Simulation summary

Formula  Symmetry  Theory  Average volume per atom [A^3/atom]
FeCo$_{4}$  #12  DFT-PBEsol  10.6
BeIBr  #46  PBE+D3(BJ)  30.4